- bare Cu(111), surface Cu atom (bonded to 9 Cu, and to F of the adsorbate; level with the adsorbate-free surface's top heavy atom; one of 5 alike) beside intact adsorbed SnF4, coverage 1.14 per nm²: r²SCAN+rVV10 (remark: partly dissociated, with a bond stretched by over 18%) shortest Cu–Cu bond length 2.47 Å, largest bonded Cu–Cu distance 2.57 Å, copper–fluorine bond distance to the adsorbate 2.15 Å
- adsorbate-free Ge(100) with buckled Ge-Ge dimers in a p(2×2) arrangement, C atom (bonded to H and 2 C; C-C 1.38 to 1.48 Å) of intact adsorbed Pt(MeCp)Me3, adsorbed at an areal density of 0.78/nm²: r²SCAN ΔSCF on r²SCAN+rVV10 geometries (remark: not checked against measurements; partly dissociated, with a bond stretched by over 18%; at best metastable, as a reacted form is lower) initial-state part of the C 1s shift (relative to C bonded to H, 2 C and Pt in gaseous Pt(MeCp)Me3, 1.41, 1.43 and 2.33 Å from its heavy neighbours) 0.94 eV
- atomic iodine on Ru(0001) with a preadsorbed 1,3-CHD coverage of 1.9 nm⁻², 1.59 nm² cell, chd: 1,3-cyclohexadiene: rev-vdW-DF2 (remark: this method missed its lab check on clean surfaces; the clean surface's cell may differ in width) change in adsorption energy relative to the clean surface (positive = weaker binding) 0.12 eV
- zinc-blende boron nitride, Ir atom occupying a B lattice site: DD-RSH-CAM most positive thermodynamically stable charge state 2 e, lowest value of q among the stable charge states -2 e
- amorphous 1:3:2 indium-gallium-zinc oxide, 24 Zn atoms, non-defective cell, melt-quench realization 6: r2SCAN (remark: such values missed their lab check; a learned potential made the glass) absolute zinc-67 quadrupolar coupling C_Q averaged over all zinc atoms 22.2 MHz, mean absolute ⁶⁷Zn C_Q of the 15 ZnO4 sites 23.7 MHz, mean absolute ⁶⁷Zn C_Q of the 9 ZnO5 sites 19.7 MHz
- initially bare rutile GeO2(110), after adsorbing 8.4 HBr per nm², 1.07 nm² cell: RPBE//r²SCAN+rVV10 (remark: a rebuilt layer, which a real surface needn't reach; sensitive to the slab's thickness) ΔV_vac relative to the unmodified surface, referenced to the bulk-like potential in the slab interior -1.41 eV
- one S atom on free-standing pristine monolayer 1H-MoS2, where it lands: r²SCAN+rVV10 calculated gap between the highest occupied and lowest unoccupied states at Γ for a sheet supercell of 81 atoms 1.75 eV
- Sn at the Σ5 (001) twist grain boundary in fcc Rh, substituting on the most open Rh site, one solute atom per 0.72 nm²: r2SCAN (remark: this method missed its lab check) segregation energy ΔE_seg from a bulk Rh substitutional site (negative if bound) -0.54 eV
- surface reaction Al(CH3)2Cl* → Al(CH3)2* + Cl* over η2-CuAl(001) (Al/Cu termination, b < c < a setting): harmonic transition-state theory on optB88-vdW//rev-vdW-DF2 (remark: the same calculation in rev-vdW-DF2 missed its lab check on barriers) lg(k_fwd/s⁻¹) at 200 °C 8.6, lg(k_fwd/s⁻¹) at 300 °C 9.4, lg(k_fwd/s⁻¹) at 400 °C 10.0, log10 of the reverse rate constant in s⁻¹ at 300 °C, per site at unit coverages 10.1, log10 of the reaction probability per incident gas molecule at 300 °C 0.0
- bare InSb(110), reaction Ga(CH3)3(g) → Ga(CH3)2* + CH3* (dissociative adsorption; Ga(CH3)2 goes to the Sb atom and CH3 to the In atom) at two bonded surface atoms (bare In and bare Sb), surface supercell of 1.80 nm²: r²SCAN+rVV10 (remark: not checked against measurements) E_ads before reaction (negative = bound) -0.68 eV, reaction energy with the separated reactants as the zero of energy, to the product -0.91 eV
- CH3NCH2 adsorbed on Al-terminated NiAl(100): detailed balance with unit sticking on RPBE//rev-vdW-DF2 (remark: the same calculation in rev-vdW-DF2 missed its lab check on binding energies) lg(k_des/s⁻¹) at T = 200 °C -0.9, lg(k_des/s⁻¹) at T = 300 °C 2.4, lg(k_des/s⁻¹) at T = 400 °C 4.7
- IrAl in #221, Br interstitial migration, at the top of the highest barrier on the 3D diffusion pathway, 4 Al and 2 Ir neighboring Br: r2SCAN (remark: the real crystal is probably full of vacancies, unlike this ideal one) shortest Br-Al interatomic distance 2.16 Å, shortest Br-Ir interatomic distance 2.22 Å, separation of the bromine atom from the closest ideal Br-neighboring aluminum lattice site 1.58 Å, bromine hopping distance 1.37 Å
- hydroxylated (0001) surface of hexagonal La2O3 with 10.0 OH groups per nm², C atom (in C12H29N3Ta; bonded to 2 H, N and C; 2.4 Å above the adsorbate-free surface's top heavy atom; one of 3 alike) of the adsorbed product of the step O-H* + Ta(NtBu)(NEt2)3 → O-Ta(NtBu)(NEt2)2* + HNEt2, adsorbed at an areal density of 0.83/nm²: r²SCAN ΔSCF on r²SCAN+rVV10 geometries (remark: not checked against measurements; one of several forms of this termination; the surface is metastable, as it has a lower form; the product may have lower forms) initial-state part of the C 1s shift (relative to C bonded to 2 H, N and C in gaseous Ta(NtBu)(NEt2)3, a mean over 6 such atoms) -0.49 eV
- tantalum trialuminide (TaAl3) in #139, D0₂₂-type, tensile strain along [100] with all other stress components relaxed: r2SCAN (remark: not checked against measurements; approximate; only a few wavevectors were tested) Cauchy stress at the first lattice instability (soft-phonon type) 23.1 GPa, tensile ε_eng at instability onset 13.5 %
- molybdenum (Mo) in #229, interstitial B paired with Ti substituting for Mo, 108-atom host supercell: r2SCAN Ti–B distance in the lowest-energy configuration found 4.81 Å
- wurtzite aluminium nitride in #186, defect pair of a Zr atom occupying an Al lattice site and an O atom occupying a N lattice site, charge +1, spin 1/2, about Cs symmetry, nucleus: Al with 4 N at 1.88 to 1.90 Å, 3.28 Å from the atom with the most spin, mean of 2 alike: r²SCAN on HSE06 geometries aluminum-27 nuclear quadrupole coupling eQV_zz/h -1.30 MHz, Voronoi spin population of the atom 0.007 electrons